## a-Ga2O3, Ga atom (bonded to 4 O; 3.85 Å from the defect) at interstitial H (charge +1; as a hydroxyl; nearest metals Ga at 2.4 Å, Ga at 2.4 Å, Ga at 2.8 Å, Ga at 3.0 Å and Ga at 3.3 Å)
LAK on r2SCAN geometries results
remark: such values missed their lab check; a learned potential made the glass
⁷¹Ga C_Q: -8.8 MHz

## Si0.5Ge0.5(100) 2×1 with a single Cl bonded to each dimer atom, etch step Cl(g) → Cl (on its neighbour Si), with the surface's Ge-Si parted (the first reaction of Cl• near the Ge-Si dimer bond of (*Si)2(*SiCl)GeCl), near the site: one Si atom starts bonded to Cl at 2.04, Ge at 2.38, Ge at 2.39, Ge at 2.46 Å, 1.22 nm² cell
HSE06-D3(BJ)//r2SCAN+rVV10 with a ωB97M-V cluster correction results
remark: not checked against measurements; one random arrangement of the alloy; without the halogen atom's spin-orbit coupling
E_ads before reaction (negative = bound): -0.19 eV

## clean InN(0001)-2×2 with In adatoms, reaction Si2H6(g) → SiH3* + SiH3* (dissociative adsorption; SiH3 goes to the In adatom and SiH3 to the In rest atom) at an adatom and the nearest rest atom (bare In and bare In), 1.30 nm² cell
r2SCAN+rVV10 results
remark: its electronic state is in doubt
ZPE contribution to the saddle-point energy relative to the separated reactants: -0.10 eV
difference in zero-point energy between the product and the separated reactants (product minus reactants): -0.02 eV

## gas-phase silyl group transfer between Al(CH3)3 and Si2Cl6 producing Al(SiCl3)(CH3)2 and SiCl3CH3
transition-state theory with Eckart tunneling on PBE0-D3(BJ)//ωB97X-D3(BJ) results
remark: not checked against measurements
log10(k_∞/cm³ molecule⁻¹ s⁻¹) at 100 °C: -27.6
log10(k_∞/cm³ molecule⁻¹ s⁻¹) at 200 °C: -25.0
log10(k_∞/cm³ molecule⁻¹ s⁻¹) at 300 °C: -23.3
log10(k_∞/cm³ molecule⁻¹ s⁻¹) at 400 °C: -22.0

## bare monoclinic ZrO2(001), surface Zr atom (bonded to 4 O, and to O of the adsorbate; 0.8 Å below the adsorbate-free surface's top heavy atom) beside reacted EtOH (split into C2H5O (on Zr) and H (on O)), coverage 0.93 per nm²
r2SCAN+rVV10 results
remark: the surface is metastable, as it has a lower form; other products may be lower
d_min(Zr–O): 1.94 Å
longest Zr–O bond: 2.28 Å
surface–adsorbate Zr–O bond length: 1.97 Å

## Cl-substituted α-quartz SiO2(0001) (2.8 O nm⁻² removed from the clean siloxane surface, 2 Cl added per O removed), reaction O(surface) + Cl2(g) → 2 Cl(surface) + 1/2 O2(g), 1.44 nm² surface cell
RPBE//r2SCAN+rVV10 results
remark: not checked against measurements; a rebuilt layer, which a real surface needn't reach
integral reaction energy at this coverage, averaged from zero coverage: 0.22 eV

## Mo(N(CH3)2)4* → Mo(N(CH3)2)3* + N(CH3)2* on Zn-precovered Mo(110) (14.3 Zn nm⁻²), surface cell area 1.75 nm²
r2SCAN+rVV10//rev-vdW-DF2 results
remark: the same calculation in rev-vdW-DF2 missed its lab check on clean surfaces' barriers; DFT didn't follow the whole path; it binds differently on the clean surface
change in apparent activation energy relative to the clean surface, both measured from the gas phase: 3.56 eV

## AlN(10-10) with OH and H coadsorbed one per site on all first-layer Al and N atoms respectively, band of the O-H stretch of OH bonded to Al (one mode per cell) at the reacting site after the step O-H* + HfCl4 → O-HfCl3* + HCl, cell area 0.9 nm²
r2SCAN+rVV10 results
remark: not checked against measurements; the product may have lower forms
out-of-plane IR intensity per cell: 34 km/mol

## a-In-Zn-O (cation ratio In:Zn = 2:1), O atom (bonded to 4 In; 2.56 Å from the defect) at interstitial H (charge -1; as H on metal; nearest metals In at 1.8 Å, In at 1.9 Å, Zn at 2.9 Å, In at 3.0 Å and In at 3.2 Å)
LAK on r2SCAN geometries results
remark: such values missed their lab check; a learned potential made the glass; usually not the lowest form at this charge
nuclear quadrupole coupling constant C_Q of ¹⁷O: -2.43 MHz

## As2Se3 (amorphous), reaction Se-Se + H2 → Se-H + H-Se of one molecule with one Se-Se bond, at a representative 2.36 Å bond whose attacked Se binds 1 Se and 1 As and whose leaving Se binds 1 Se and 1 As at 97° to the bond
r2SCAN on r2SCAN+rVV10 geometries results
remark: not checked against measurements; a learned potential made the glass
pre-reactive complex energy relative to the separated reactants (free molecule and empty glass): 0.63 eV

## CHOH adsorbed on Si/Ti-terminated C54-TiSi2(131) (axes a < b < c)
RPBE//rev-vdW-DF2 results
remark: the same calculation in rev-vdW-DF2 missed its lab check
formation energy taking CH4(g), H2O(g) and H2(g) as reference states: 1.75 eV

## reaction Al(C2H5)3* → Al(C2H5)2* + C2H5* on Al/Ir-terminated IrAl(110) precovered with 3.9 C2H5 per nm², surface cell area 1.02 nm²
r2SCAN+rVV10//rev-vdW-DF2 results
remark: the same calculation in rev-vdW-DF2 missed its lab check on clean surfaces' barriers
transition-state energy relative to the gas-phase reactant: -1.19 eV

## InP, Os_In, M_tot = 0 μ_B at q = +1, M_tot = 1 μ_B at q = 0
HSE06 + one-dimensional multiphonon theory results
remark: from an extrapolated curve; other routes probably dominate; such values missed their lab check badly, and real capture can be far faster
direct MPE electron capture cross section at 300 K (initial charge +1): 2.1e-16 cm²
direct MPE electron capture cross section at 150 K (initial charge +1): 1.8e-16 cm²
direct MPE electron capture cross section at 450 K (initial charge +1): 1.9e-16 cm²
direct multiphonon rate coefficient for electron capture at T = 300 K into the defect with initial charge q = +1: 8.5e-09 cm³/s
apparent activation energy for thermally activated electron capture, from σ_n(T) near 300 K, capture at charge +1: 0.00 eV

## baddeleyite-type HfO2, (C_O–Mg_Hf) defect complex, charge +1, spin 1/2, on the O site with 3 Hf at a mean 2.08 Å, about C1 symmetry, nucleus: Mg with 6 O at 1.97 to 2.46 Å and 1 C at 2.16 Å, part of the defect, 2.16 Å from the atom with the most spin
hybrid DFT (HSE06) results
remark: the isotropic part lacks core polarization
smallest-magnitude principal value of the ²⁵Mg hyperfine tensor: -12.6 MHz
principal value of A(²⁵Mg) with the second-largest magnitude: -12.6 MHz
largest-magnitude principal value of the ²⁵Mg hyperfine tensor: -18.2 MHz

## amorphous Ga-Zn oxide (Ga:Zn = 1:2), O atom (bonded to 1 Ga and 2 Zn; 3.70 Å from the defect) at an O vacancy holding one H (charge +1; as H on metal; the missing O was bonded to 2 Ga and 1 Zn; nearest metals Zn at 1.9 Å, Ga at 2.0 Å, Ga at 2.4 Å, Zn at 3.2 Å and Ga at 3.3 Å)
DFT (r2SCAN) results
remark: such values missed their lab check; a learned potential made the glass
nuclear quadrupole coupling constant C_Q of ¹⁷O: 5.20 MHz
quadrupole asymmetry parameter η: 0.33

## MgO, Fe_Mg, q = +1, 5 unpaired spins
PBEsol (partly with r2SCAN force constants) + T-matrix results
remark: not checked against measurements; the defect's scattering is probably a little low; a charged defect's resonance can depend on the cell's size; leaves out scattering by the defect's spin or reorientation
lowest frequency of resonant phonon scattering, identified from phase shifts, sharp or broad: 5.9 THz

## CH3CH(CH3)OH* → CH3C(CH3)OH* + H* on Ru(0001) already carrying 11.8 × 10¹⁴ F adatoms/cm², surface cell area 1.02 nm²
harmonic transition-state theory on RPBE//rev-vdW-DF2 results
remark: the barrier may be too high, as the path starts above the reactants' lowest state; the barrier may be too low, as DFT didn't follow the whole path; may be too fast, as any rise to the separated fragments isn't counted
log10 k_f(200 °C) in s⁻¹: -1.1
log10 k_f(300 °C) in s⁻¹: 1.4
log10 k_f(400 °C) in s⁻¹: 3.1

## clean (111)-oriented Cu2O surface, C atom (bonded to H, N and C; one of 2 alike) of intact adsorbed pyridine, surface coverage 0.81 nm⁻²
r2SCAN ΔSCF on r2SCAN+rVV10 geometries results
remark: not checked against measurements; another termination may be more stable; the surface is metastable, as it has a lower form; includes a rearrangement of the slab; less sure, as electrons probably drifted into a level that the hole pulls down
ΔE_B(C 1s) vs. C bonded to H, N and C in gas-phase pyridine: -0.09 eV
final-state (screening) part of the C 1s shift (relative to C bonded to H, N and C in gaseous pyridine): -1.88 eV

## Ge(OH)-OGeOH cluster model of GeO at the second transition state of germanium–oxygen bond scission by OH⁻ in aqueous medium, 3 further explicit waters, etchant at 1 mol/L, associative path; at this point: 2 H transfers
ωB97M-V/SMD//B3LYP-D4 results
WBI(Ge–O_leaving): 0.45
IAO charge on the central Ge atom: 0.78 e
charge of the departing O atom in the intrinsic atomic orbital basis: -0.79 e

## vapor-phase ligand metathesis of SiH(CH3)3 with GeH4 giving SiH2(CH3)2 and GeH3CH3
transition-state theory with Eckart tunneling on CCSD(T)//ωB97X-D3(BJ) results
remark: not checked against measurements; its basis overbinds saddles with such heavy atoms, so the barrier is probably too low
log10(k_∞/cm³ molecule⁻¹ s⁻¹) at 100 °C: -60.0
log10(k_∞/cm³ molecule⁻¹ s⁻¹) at 200 °C: -50.1
log10(k_∞/cm³ molecule⁻¹ s⁻¹) at 300 °C: -43.7
log10(k_∞/cm³ molecule⁻¹ s⁻¹) at 400 °C: -39.2

## Zr (space group No. 194), Sn_Zr at the prismatic ⟨a⟩ edge dislocation, b = 1/3⟨11-20⟩, line direction [0001], slip plane (1-100), one defect per 10.2 Å of dislocation line
RPBE on PBEsol geometries results
remark: the same calculation in r2SCAN missed its lab check in other metals
defect–dislocation interaction energy, with attraction counted as positive: 0.35 eV

## amorphous mixed oxide of indium, gallium and zinc in the atomic proportions 3:2:1, O atom (neighbours In at 2.06 Å (which has 4 O), In at 2.21 Å (5 O), In at 2.21 Å (6 O), In at 2.37 Å (6 O); 2.76 Å from the defect) at an O vacancy (charge +2; the missing O was bonded to 4 In; nearest metals In at 2.2 Å, In at 2.4 Å, In at 2.5 Å, In at 2.5 Å and In at 3.0 Å)
r2SCAN ΔSCF results
remark: not checked against measurements; a learned potential made the glass; without the cell's charged background, about 0.2 eV higher per unit of positive charge
O 1s core-level binding energy shift relative to the O average in the defect-free film: 0.50 eV

## O vacancy with added 2 H near the interface of Hf0.5Zr0.5O2/SiO2 on Si(001), 0.1 Å into amorphous Hf0.5Zr0.5O2 from interface 2, the first SiO2/Hf0.5Zr0.5O2 interface
HISS results
remark: one site in one model; one charge is only metastable; includes a wider rearrangement of the stack; its depth differs with its charge; the same calculation in HSE06 missed its lab check
thermodynamic transition level ε(+2/+1) relative to the Si valence band maximum: 2.19 eV
thermodynamic transition level ε(+1/0) relative to the Si valence band maximum: -1.39 eV

## sinoite (Si2N2O), (N_O–H_i) defect complex, most stable configuration of each charge state
hybrid DFT (HSE06) results
remark: not checked against measurements
trace of the relaxation volume tensor for q = +1, E_F at the VBM: -0.6 Å^3
relaxation volume (charge state +1, electron reservoir at the CBM): 8.6 Å^3